According to hybrid DFT (HSE06), the neutral point defect Vac_Sc (6-fold site) in Sc2RhGeSi in C2/m (pure-element reservoirs, 30-atom supercell) (remark: doubtful: it includes the strain energy of another functional's geometry) has a formation energy of 3.30 eV.
According to DFT (r2SCAN), a neutral Co-on-Mn antisite (next to 4 Co, 4 Ni and 4 Pt) in Mn3Co2Pt2Ni5 in Pm (24-atom cell, from the pure elements) has a formation energy of 0.71 eV.
At the DFT (r2SCAN) level, the neutral point defect B_i in V2Pd2C in R-3m (pure-element reservoirs, 35-atom supercell) shows a formation energy of -0.30 eV.
At the r²SCAN+D3(BJ)-ATM level, the neutral point defect Vac_P (site 2 of 4) in In6P4AsSb in C2 (pure-element reservoirs, 36-atom supercell) shows a formation energy of 2.70 eV.
According to r²SCAN+D3(BJ), the neutral point defect Ir_Ge in half-Heusler NbIrGe (pure-element reservoirs, 48-atom supercell) has a formation energy of 3.88 eV.
According to DFT (PBEsol), the neutral point defect Y_In (site 1 of 3) in YSc2In3N6 in Pmm2 (pure-element reservoirs, 24-atom supercell) has a formation energy of -3.99 eV.
At the r²SCAN+D3(BJ) level, a neutral V-on-Ti antisite (site 2 of 3) in Ti3VSi2Ge2 in Pmmm (32-atom cell, from the pure elements) shows a formation energy of 0.66 eV.
According to PET-OMat-S (machine-learned potential), the neutral point defect Ca_i in K2CaSn2S4 in C2/m (pure-element reservoirs, 27-atom supercell) has a formation energy of -1.33 eV.